First-principles data

Within r2SCAN+rVV10, PdTeS (P3m1) is found to have a Pd–S nearest-neighbor distance of 2.50 Å and a Pd–Te nearest-neighbor distance of 2.64 Å.
C4H6CuO6 (P21/c) was studied in r2SCAN+rVV10, where its H–O nearest-neighbor distance equals 1.02 Å, its H–C nearest-neighbor distance equals 1.09 Å, its C–O nearest-neighbor distance equals 1.25 Å and its Cu–O nearest-neighbor distance equals 1.92 Å.
Y2NiCu (P21/m) was studied in r2SCAN meta-GGA, where its Ni–Cu nearest-neighbor distance equals 2.61 Å, its Y–Cu nearest-neighbor distance equals 2.82 Å and its Y–Ni nearest-neighbor distance equals 2.82 Å.
Within r2SCAN meta-GGA, La2IrGe3 (Fmmm) is found to have an Ir–Ge nearest-neighbor distance of 2.44 Å, a La–Ir nearest-neighbor distance of 3.23 Å and a La–Ge nearest-neighbor distance of 3.27 Å.
Ti2S3 (R-3c) was studied in r2SCAN meta-GGA, where its Ti–S nearest-neighbor distance equals 2.44 Å.
Within r2SCAN meta-GGA, Mn6AlSi (P4/mmm) is found to have a minimum Mn–Mn interatomic distance of 2.56 Å, a Mn–Si nearest-neighbor distance of 2.56 Å and a Mn–Al nearest-neighbor distance of 2.63 Å.
LaCe2Pd4Ge2Si2 (Immm) was studied in r2SCAN meta-GGA, where its Pd–Si nearest-neighbor distance equals 2.40 Å, its Pd–Ge nearest-neighbor distance equals 2.51 Å, its Ce–Ge nearest-neighbor distance equals 3.19 Å and its La–Ge nearest-neighbor distance equals 3.27 Å.
Sr2Pd4ZnAs3 (P-4m2) was studied in r2SCAN meta-GGA, where its Pd–As nearest-neighbor distance equals 2.51 Å, its Pd–Zn nearest-neighbor distance equals 2.53 Å and its Sr–As nearest-neighbor distance equals 3.32 Å.
Fr2Pd3NpS6 (Fmmm) was studied in r2SCAN+rVV10, where its Pd–S nearest-neighbor distance equals 2.35 Å, its Np–S nearest-neighbor distance equals 2.71 Å and its Fr–S nearest-neighbor distance equals 3.43 Å.
Ca2GaN (Cmcm) was studied in r2SCAN meta-GGA, where its Ca–N nearest-neighbor distance equals 2.37 Å and its minimum Ga–Ga interatomic distance equals 2.67 Å.
HSO3F (P212121) was studied in r2SCAN+rVV10, where its H–O nearest-neighbor distance equals 1.01 Å, its S–O nearest-neighbor distance equals 1.42 Å and its S–F nearest-neighbor distance equals 1.56 Å.
Ca5In (P4/mmm) was studied in r2SCAN meta-GGA, where its Ca–In nearest-neighbor distance equals 3.33 Å and its minimum Ca–Ca interatomic distance equals 3.66 Å.
Within r2SCAN meta-GGA, Y5RhAu2 (Pbam) is found to have an Y–Rh nearest-neighbor distance of 2.62 Å and an Y–Au nearest-neighbor distance of 2.96 Å.
(NH4)2Nd2(CO3)(C2O4)3·2H2O (P-1) was studied in r2SCAN+rVV10, where its H–O nearest-neighbor distance equals 0.97 Å, its N–H nearest-neighbor distance equals 1.02 Å, its C–O nearest-neighbor distance equals 1.24 Å and its Nd–O nearest-neighbor distance equals 2.44 Å.
Within r2SCAN+rVV10, NaYTe2 (R-3m) is found to have an Y–Te nearest-neighbor distance of 3.09 Å and a Na–Te nearest-neighbor distance of 3.21 Å.
Rb5SbO4Cl2 (Amm2) was studied in r2SCAN+rVV10, where its Sb–O nearest-neighbor distance equals 1.89 Å, its Rb–O nearest-neighbor distance equals 2.80 Å and its Rb–Cl nearest-neighbor distance equals 3.13 Å.
FrBH4 (F-43m) was studied in r2SCAN meta-GGA, where its B–H nearest-neighbor distance equals 1.23 Å and its Fr–H nearest-neighbor distance equals 3.20 Å.
SrCdAsF (P4/nmm) was studied in r2SCAN meta-GGA, where its Sr–F nearest-neighbor distance equals 2.51 Å and its Cd–As nearest-neighbor distance equals 2.77 Å.
C2H12ClNNa2O8P2 (P21/m) was studied in r2SCAN+rVV10, where its Na–O nearest-neighbor distance equals 2.33 Å.
Within r2SCAN+U, ZnCr2VO6 (P1) is found to have a V–O nearest-neighbor distance of 1.80 Å, a Zn–O nearest-neighbor distance of 1.95 Å and a Cr–O nearest-neighbor distance of 1.96 Å.
BaSeO3 (P21/c) was studied in r2SCAN meta-GGA, where its Se–O nearest-neighbor distance equals 1.69 Å and its Ba–O nearest-neighbor distance equals 2.65 Å.
Within r2SCAN meta-GGA, Sc2PdCuIn4 (Amm2) is found to have a Cu–In nearest-neighbor distance of 2.65 Å, a Pd–In nearest-neighbor distance of 2.70 Å, a Sc–Pd nearest-neighbor distance of 2.88 Å and a Sc–Cu nearest-neighbor distance of 2.90 Å.
Within r2SCAN meta-GGA, Hf2CuIn (P4/mmm) is found to have a Hf–Cu nearest-neighbor distance of 2.80 Å and a minimum In–In interatomic distance of 3.09 Å.
Within r2SCAN+U, CaFeAs2O7 (P21/c) is found to have an As–O nearest-neighbor distance of 1.66 Å, a Fe–O nearest-neighbor distance of 1.99 Å and a Ca–O nearest-neighbor distance of 2.33 Å.
Within r2SCAN+rVV10, Tl4CaBr6 (R-3c) is found to have a Ca–Br nearest-neighbor distance of 2.87 Å and a Tl–Br nearest-neighbor distance of 3.28 Å.
Within r2SCAN meta-GGA, K3Yb(BO3)2 (Pnnm) is found to have a B–O nearest-neighbor distance of 1.38 Å, an Yb–O nearest-neighbor distance of 2.23 Å and a K–O nearest-neighbor distance of 2.72 Å.
Within r2SCAN+U, FeO(SO4) (C2/c) is found to have a S–O nearest-neighbor distance of 1.46 Å and a Fe–O nearest-neighbor distance of 1.79 Å.
Hf3NbFe8 (R3m) was studied in r2SCAN meta-GGA, where its minimum Fe–Fe interatomic distance equals 2.46 Å, its Hf–Fe nearest-neighbor distance equals 2.87 Å and its Nb–Fe nearest-neighbor distance equals 2.89 Å.
Mo2Zn2Al7 (C2/m) was studied in r2SCAN meta-GGA, where its Zn–Al nearest-neighbor distance equals 2.53 Å and its Mo–Al nearest-neighbor distance equals 2.54 Å.
Within r2SCAN+rVV10, RaSrMgSb2 (Cmc21) is found to have a Mg–Sb nearest-neighbor distance of 2.88 Å, a Sr–Sb nearest-neighbor distance of 3.29 Å and a Ra–Sb nearest-neighbor distance of 3.61 Å.
Within r2SCAN+rVV10, CaYbAt4 (P2/m) is found to have an Yb–At nearest-neighbor distance of 3.21 Å and a Ca–At nearest-neighbor distance of 3.22 Å.
ScW2 (Fd-3m) was studied in r2SCAN meta-GGA, where its minimum W–W interatomic distance equals 2.69 Å and its Sc–W nearest-neighbor distance equals 3.16 Å.